Formula & Symmetry & Case & Functional & Remark & Marcus barrier for electron capture in charge state +2 [eV] \\
\hline
monoclinic HfO2 & P21/c & hafnium-site osmium (Os_{Hf}), net spin 2 μB at charge +2 and 3 μB at charge +1 & HSE & a lower electronic state was found; the carrier changes its orbital on the way; such barriers missed their lab check, and real ones can be far lower & 1.32 \\